Q: What does B3LYP give for HgCdSTe (R3m) (remark: doubtful: the run may have ended in a false, metastable or unconverged electronic or spin state)?
A: The computed largest gap near E_F is 0.606 eV and the computed energy gap between occupied and unoccupied states is 0.606 eV.